First-principles data

MgBaTe2 in #62; HSE06 hybrid DFT; calculated minimum vertical gap between the valence and conduction bands: 1.95 eV
CuCdAuSiTe4 in I-4; HSE06+D3; calculated minimum vertical gap between the valence and conduction bands: 1.08 eV; density: 6.76 g/cm³; decomposition energy ΔEd (compound minus competing phases): 29 meV/atom
Cs2AgBiCl6 double perovskite in Fm-3m; HSE06 hybrid DFT; calculated minimum vertical gap between the valence and conduction bands: 3.86 eV
Y2CaS4 in #62; HSE06 hybrid DFT; calculated minimum vertical gap between the valence and conduction bands: 2.42 eV
TaTmCa2O6 in #44; HSE06 hybrid DFT (remark: 4f levels left out); calculated minimum vertical gap between the valence and conduction bands: 5.04 eV
CrYTeO6 in #163; r²SCAN+U; calculated minimum vertical gap between the valence and conduction bands: 3.35 eV
C6H5ON2Cl in #14; HSE06+D3; calculated minimum vertical gap between the valence and conduction bands: 5.01 eV; density: 1.59 g/cm³; decomposition energy ΔEd (compound minus competing phases): 270 meV/atom
calcite-type InBO3 in R-3c; HSE06 hybrid DFT; calculated minimum vertical gap between the valence and conduction bands: 5.28 eV
GaScO3 in #12; r²SCAN0; calculated minimum vertical gap between the valence and conduction bands: 6.60 eV; calculated SOC-corrected band gap: 6.60 eV; density: 4.66 g/cm³; decomposition energy ΔEd (compound minus competing phases): -4 meV/atom
ZnCaO2 in #166; HSE06 hybrid DFT; calculated minimum vertical gap between the valence and conduction bands: 4.73 eV; density: 4.93 g/cm³; decomposition energy ΔEd (compound minus competing phases): 117 meV/atom
Nb2Mn2Zn2O9 in #165; HSE06 hybrid DFT; calculated minimum vertical gap between the valence and conduction bands: 3.33 eV; calculated SOC-corrected band gap: 3.02 eV
Dy2CaS4 in #122; HSE06 hybrid DFT (remark: 4f levels left out); calculated minimum vertical gap between the valence and conduction bands: 3.07 eV; calculated SOC-corrected band gap: 2.99 eV
GaDy3O6 in #36; r²SCAN0 (remark: 4f levels left out); calculated minimum vertical gap between the valence and conduction bands: 6.69 eV
BiCa2H in #129; HSE06 hybrid DFT; calculated minimum vertical gap between the valence and conduction bands: 1.77 eV; density: 5.05 g/cm³; decomposition energy ΔEd (compound minus competing phases): -11 meV/atom
Y3CuO6 in P-1; r²SCAN+U; calculated minimum vertical gap between the valence and conduction bands: 1.27 eV
Fe2O4B in #14; r²SCAN+U; calculated minimum vertical gap between the valence and conduction bands: 0.95 eV